When thermal Ni ALD on Ni(111) with CpNi(allyl) dosed first, O2 second and CH3OH third (doses: 10 Pa for 2 s then 100 Pa for 10 s then 100 Pa for 10 s, with 5 s purges) is calculated with a mean-field microkinetic model on r²SCAN+rVV10//rev-vdW-DF2 (worse than guessing on published processes) (remark: this model missed its lab check; the model has no sink for the precursor's carbon, so any that stays limits growth; saturation is unsure, as dense layers rebuild the surface; self-limited growth), the net Ni growth per cycle (300 °C) is 2.2 atoms/nm² and the net Ni growth per cycle (400 °C) is 1.1 atoms/nm².